compound & space group & system & functional & p-type Seebeck coefficient S (10¹⁹ cm⁻³, 900 K, CRTA) [μV K⁻¹] & transport effective mass at a hole density of 10¹⁹ cm⁻³ and 900 K [m₀] & hole Fermi-surface complexity factor (carrier density 10¹⁹ cm⁻³, T = 900 K) & maximum p-type power factor at 900 K (τ = 10 fs) [μW/(cm K²)] & p-type PF_max (best axis, 900 K, τ = 10 fs) [μW/(cm K²)] & peak σS² along the most favourable axis relative to σS² along the least favourable axis at equal p-type doping (900 K) \\
\hline
TlLiS & P4/nmm & temperature: 900, bands: hse06, doping: 19 & Boltzmann transport at a constant relaxation time (r2SCAN's bands fitted to HSE06's, with spin-orbit coupling) & 504 & 0.88 & 2.6 & 47.9 & 50.2 & 1.2 \\
Ba$_3$BN$_3$ & Cmcm & temperature: 900, bands: hse06, doping: 19 & Boltzmann transport at a constant relaxation time (r2SCAN's bands fitted to HSE06's, with spin-orbit coupling) & 563 & 1.20 & 3.3 & 74.7 & 134.3 & 3.2 \\